Simulation summary

According to RPBE//rev-vdW-DF2, the reaction MoF5* + B* → MoF4* + BF* on Mo(110) precovered with 23.2 B per nm² (1.12 nm² cell) (remark: an adsorbed state may be short-lived; a ligand has nearly left the adsorbed molecule; the barrier may be too high, as the path starts above the reactants' lowest state; only an estimate, as no saddle converged) has a reverse activation barrier from the separately adsorbed products of 2.83 eV.